DFT results

| formula | system | method | remark | oxygen K-edge photoabsorption cross section at peak 1 of 3 [Mb] | cross section at the 2nd of 3 maxima in the O K-edge NEXAFS [Mb] | O K-edge XANES intensity at the top of peak 3 of 3 (as a cross section) [Mb] |
|---|---|---|---|---|---|---|
| amorphous InGaZnO4 | O atom (neighbours Ga at 1.85 Å (which has 4 O), Zn at 1.95 Å (5 O), Ga at 2.00 Å (5 O)), defect-free, quenched sample 6, 1 eV broadening, energy scale calibrated to ZnO's measured peak | LAK with a full core hole on r²SCAN geometries | not checked against measurements; a learned potential made the glass | 0.88 | 0.93 | 0.46 |